DFT results

| Compound | System | Method | Remark | Result |
|---|---|---|---|---|
| bare MgO(100) | Ta atom (bonded to 5 Cl, and to O of the surface) of intact adsorbed TaCl5, coverage 0.71 per nm² | r²SCAN ΔSCF on r²SCAN+rVV10 geometries | its lab check passed, but had no case like this; its calibration, in a metal, may not carry over; a bond of the surface opens; less sure, as electrons probably drifted into a level that the hole pulls down; less sure for a transition metal in a compound | core-level Ta 4f7/2 binding energy (from the vacuum level of the adsorbate-free surface, calibrated to one measured line) 31.28 eV |
| bare In0.5Ga0.5As(110) | recoil ejection of Ga from the surface, kick along the outward normal to the Ga atom, which has 3 Ga-As bonds to the surface and lies 0.84 Å below the highest atom, 1.46 nm² cell at 0 K, one trajectory after a recoil of 6.373 eV | r²SCAN molecular dynamics | - | force pulling the Ga back (at 13.94 fs) 2.14 eV/Å; force pulling the Ga back (at 25.76 fs) 2.43 eV/Å; force pulling the Ga back (at 41.8 fs) 1.22 eV/Å; force pulling the Ga back (at 59.58 fs) 0.61 eV/Å; force pulling the Ga back (at 75.15 fs) 0.83 eV/Å; force pulling the Ga back (at 95.26 fs) 1.02 eV/Å |